Calculated properties

Formula  Space group  System  Theory  Remark  Result
gas-phase reaction H2O + SiH(OSiH3)3 → H2 + Si(OH)(OSiH3)3  -  second reactant: a molecular model of a hydride; surface modeled: silica  transition-state theory with Eckart tunneling on PBE0-D3(BJ)//ωB97X-D3(BJ)  not checked against measurements  log10 of the rate constant in cm³ molecule⁻¹ s⁻¹ (100 °C, high-pressure limit) -31.7; log10 of the rate constant in cm³ molecule⁻¹ s⁻¹ (200 °C, high-pressure limit) -28.0; log10 of the rate constant in cm³ molecule⁻¹ s⁻¹ (300 °C, high-pressure limit) -25.4; log10 of the rate constant in cm³ molecule⁻¹ s⁻¹ (400 °C, high-pressure limit) -23.6
MoSi2(10-11) surface reaction SiI3OH* → SiI2OH* + I* (hexagonal crystal structure, Si-terminated slab)  -  -  rev-vdW-DF2  this method missed its lab check  activation barrier from the adsorbed reactant 0.62 eV; energy of the transition state relative to the gas-phase reactant -0.20 eV
amorphous InGaZnO4 (cooled at 3 K/ps)  -  O atom (bonded to 1 In, 1 Ga and 2 Zn at 1.87 to 2.20 Å), defect-free, quenched sample 7  r²SCAN with semicore states  such values missed their lab check; a learned potential made the glass  quadrupole coupling C_Q of ¹⁷O -2.88 MHz
interstitial O in amorphous In-Ga-Zn oxide (In:Ga:Zn = 1:1:2)  -  at a site where it rests at charge 0 as a peroxide ion, with O bonded to Ga at 1.89 Å, Ga at 1.97 Å, and O bonded to Zn at 2.10 Å, In at 2.14 Å  HSE06 (relaxed in HSE06)  a learned potential made the glass; not checked against measurements, and a related check on crystals missed; the RPA puts such levels lower in energy; one site in one model; includes a lasting rearrangement of the glass  transition level below conduction band (0/-2) 1.12 eV
reaction Sc(CH3CH(CH2)CH3)Cp2* → ScCp2* + CH3CH(CH2)CH3* on Al/Sc-terminated Al3Sc(111)  -  -  rev-vdW-DF2  this method puts whole depositions too far uphill; a pose with a barely broken bond is lower  reaction energy (each species adsorbed separately) -0.66 eV
amorphous In-Ga oxide (In:Ga = 3:1)  -  Ga atom (neighbours O at 1.83, 1.87, 1.89, 1.89 and 2.21 Å; nearest metal In at 2.82 Å), defect-free, quenched sample 4  LAK ΔSCF on r²SCAN geometries  not checked against measurements; a learned potential made the glass  core-level Ga 2p binding-energy shift (relative to its element's mean in the defect-free film) 0.05 eV
MeOH adsorbed on α-quartz SiO2(0001) with 9.7 geminal silanols per nm²  -  coverage 0.70 per nm², intact  RPBE-D3//r²SCAN+rVV10  the same calculation in r2SCAN+rVV10 missed its lab check  adsorption energy (negative if bound) -0.50 eV
θ-Al2O3  C2/m  interstitial H next to interstitial H, in its lowest form at each charge  HSE06 hybrid DFT  not checked against measurements  lowest principal value of the elastic dipole (positive if it expands the crystal) (charge 0) 5.3 eV; middle principal value of the elastic dipole (positive if it expands the crystal) (charge 0) 6.2 eV; highest principal value of the elastic dipole (positive if it expands the crystal) (charge 0) 10.6 eV
silicon-I  -  pair made of a Te substitutional and a H interstitial (Te_Si–H_i), charge +1, C3v symmetry, local vibrational mode: the highest of 2, mainly a stretch of Si-H  r2SCAN meta-GGA  -  isotope shift of the harmonic wavenumber (D in place of the defect's H) -550.5 cm-1; harmonic H/D wavenumber ratio (D in place of the defect's H) 1.395; isotope shift of the harmonic wavenumber (³⁰Si in place of ²⁸Si at a Si 1.52 Å from the defect's H) -1.8 cm-1
indium(III) phosphide  F-43m  ordered alloy with Ga substituting for 1 of 4 In atoms, neutral In3GaP4 supercell, space group P-43m, uniaxial tension along [111], all other stress components relaxed  r2SCAN meta-GGA  -  volume change (at 1% tensile strain) 0.6 %; volume change (at 2.5% tensile strain) 1.5 %; volume change (at 5% tensile strain) 3.0 %; volume change (at 7.5% tensile strain) 4.7 %; volume change (at 10% tensile strain) 6.5 %; volume change (at 12.5% tensile strain) 8.6 %
Al,Sc-codoped polar orthorhombic (Pca2_1) ZrO2 with Al on 3.12% and Sc on 3.12% of the cation sites and compensating vacancies on 1.56% of the O sites  -  zero external stress, random alloy modelled by one Zr30AlScO63 SQS  DFT-LDA  not checked against measurements  mean optical permittivity 5.42
thermal ALD of Ru on Ru(0001) from Ru(PhEt)(chd), then O3, then H2  -  doses: 10 Pa for 2 s then 100 Pa for 10 s then 100 Pa for 10 s, with 5 s purges, PhEt: ethylbenzene, chd: 1,3-cyclohexadiene  a mean-field microkinetic model on optB88-vdW//rev-vdW-DF2 (worse than guessing on published processes)  this model missed its lab check; the model has no sink for the precursor's carbon, so any that stays limits growth  lowest temperature of the ALD window (scanned from 50 to 400 °C) 175 °C
gas-phase reaction HfCp(OiPr)3 → HfCp(OH)(OiPr)2 + propene  -  -  PBE0-D3(BJ)  not checked against measurements  activation enthalpy at 298 K (one step) 258.1 kJ/mol; activation entropy at 298 K and 1 bar (one step) 9 J/(mol K)
hexagonal lanthana  P-3m1  O vacancy (V_O), charge -2, spin 1, on the O site with 4 La at a mean 2.39 Å, about C3v symmetry, nucleus: La with 6 O at 2.42 to 2.81 Å, with the most spin  HSE06 hybrid DFT  hardly checked against measurements for such a metal; the orbital term is left out, and may be large; the isotropic part lacks core polarization  isotropic ¹³⁹La hyperfine coupling a 213 MHz; axial ¹³⁹La hyperfine coupling b (A∥ = a + 2b) 3.72 MHz
amorphous Si3N4 with 4.3 NH2 and 4.3 NH per nm²  -  MoO2Cl2 adsorbed on a full inhibitor layer of hexafluoroacetylacetone (enol) (bound by Hhfac + NH2* → C5HO2F6* + NH3; 1.7 per nm²), less one molecule per cell,, 1.16 nm² cell  transition-state theory on HSE06-D3(BJ)//r²SCAN+rVV10  not checked against measurements; one patch of a glass that a learned potential made; the slab has a lower form; with estimated vibrations  Arrhenius activation energy of molecular desorption (400 °C) 1.23 eV; log10 of the rate constant of molecular desorption in s⁻¹ (250 °C) 5.4; log10 of the rate constant of molecular desorption in s⁻¹ (400 °C) 8.1; log10 of the rate constant of molecular desorption in s⁻¹ (550 °C) 9.7
gaseous SnH2I2  -  name: dihydridodiiodotin  B2GP-PLYP-D3(BJ)//ωB97X-D3(BJ)  not checked against measurements; probably a little low, as the bonds to iodine come out too short  vertical electron affinity 0.38 eV; anion vertical detachment energy 2.75 eV
bare TiSi2 (001) substrate (C54 phase)  -  surface Ti atom (bonded to 8 Si, and to S of the adsorbate; level with the adsorbate-free surface's top heavy atom) beside intact adsorbed H2S, θ = 0.64 nm⁻²  r²SCAN ΔSCF on r²SCAN+rVV10 geometries  its lab check passed, but had no case like this; the thin slab distorts; the surface is metastable, as it has a lower form; at best metastable, as a reacted form is lower  core-level Ti 2p3/2 binding-energy shift (relative to the substrate's own line) 0.50 eV; initial-state part of the Ti 2p3/2 shift (relative to the substrate's own line) 0.84 eV; final-state (screening) part of the Ti 2p3/2 shift (relative to the substrate's own line) -0.34 eV
amorphous gallium zinc oxide with an atomic Ga:Zn ratio of 5:1  -  O atom (bonded to 3 Ga; to 3 Ga and 1 Zn without the defect; 3.78 Å from the defect) at interstitial H (charge -1; as a hydroxyl; nearest metals Ga at 2.3 Å, Zn at 2.8 Å, Ga at 3.0 Å, Ga at 3.1 Å and Ga at 3.1 Å)  LAK on r²SCAN geometries  such values missed their lab check; a learned potential made the glass; metals trap two of the electrons, and in HSE06 such forms are almost never as stable as charge +1  quadrupole coupling C_Q of ¹⁷O 4.63 MHz
clean Si0.5Ge0.5(001)-2×1, strained to the lattice of Si (−2.0%)  -  reaction PH3(g) → PH2* + H* (dissociative adsorption) at the two atoms of one dimer (bare Ge and bare Ge), 2.36 nm² cell  transition-state theory on r²SCAN+rVV10  this method missed its lab check on barriers; one random arrangement of the alloy; the adsorbed state is at another site  log10 of the rate constant of crossing the barrier in s⁻¹ (from the adsorbed state, 400 °C) 4.2; log10 of the rate constant of crossing the barrier in s⁻¹ (from the adsorbed state, 600 °C) 6.1; log10 of the rate constant of crossing the barrier in s⁻¹ (from the adsorbed state, 800 °C) 7.3; log10 of the rate constant of crossing the barrier in s⁻¹ (from the adsorbed state, 1000 °C) 8.2
CHCHCO(ads) on Co(0001)  -  -  rev-vdW-DF2  -  net Bader charge on the adsorbate -1.01 e; work function change on adsorption (one adsorbate per 0.85 nm²) -0.25 eV; highest harmonic wavenumber of the adsorbate 3009 cm-1
hydrogenated amorphous SiCN with 39 atomic percent hydrogen (simulated as Si36N22C28H54)  -  reaction Si-C + CH3OH → Si-OCH3 + H-C of one molecule with one Si-C bond, attack on Si bonded to 1 N and 3 C, cleaving one 1.96 Å bond to C that carries 1 H and 3 Si, at 102°, 111° and 121° to that bond, site chosen for low TS energy  transition-state theory on r²SCAN+rVV10  not checked against measurements; the glass is a bond-switching model; may be several orders of magnitude too high; no tunnelling or back reaction  log10 of the rate constant in s⁻¹ (once the molecule is beside the bond, 25 °C) -3.9; log10 of the rate per bond in s⁻¹ (in equilibrium with the gas at 1 bar, 25 °C) -8.6
the gas-phase dissociation MoCl3(NEt2) → MoCl2(NEt2) + Cl  -  -  r²SCAN-D4//ωB97X-D3(BJ)  not checked against measurements  bond dissociation energy at 0 K 3.61 eV
Cu2 S2 Tl1  I4/mmm  cell and coordinates from the r²SCAN meta-GGA  r²SCAN + Boltzmann transport with a constant relaxation time  this method missed its lab check on Hall coefficients for a constant mean free path; so anisotropic that a polycrystal's value can lie far from the mean  ordinary weak-field Hall coefficient at 295 K (negative if electron-like) (field along a) 2.05 ×10⁻¹⁰ m³/C; ordinary weak-field Hall coefficient at 295 K (negative if electron-like) (field along c) 2.28 ×10⁻¹⁰ m³/C; ordinary weak-field Hall coefficient at 295 K (negative if electron-like) (averaged over directions) 2.12 ×10⁻¹⁰ m³/C
HF on clean Ni(111)  -  associative (non-dissociative) adsorption at 1.20 nm⁻²  rev-vdW-DF2  the same calculation in r2SCAN+rVV10 missed its lab check  adsorption energy (negative if bound) -0.16 eV